DFT (PBEsol) run on ScAsSe3 (P21/m) finished: average distance between As and its 6 nearest neighbours = 2.711 Å
r2SCAN meta-GGA run on ordered SnSb1.5As1.5 (Fmm2) finished: average distance between As and its 6 nearest neighbours = 3.007 Å
r2SCAN meta-GGA run on ordered Cd0.75Hg0.25SbAs0.5P0.5 (Cm) finished: average distance between As and its 6 nearest neighbours = 2.838 Å, average distance between P and its 6 nearest neighbours = 2.778 Å
r2SCAN meta-GGA run on AgAsO3 (C2/m) finished: average distance between As and its 6 nearest neighbours = 1.848 Å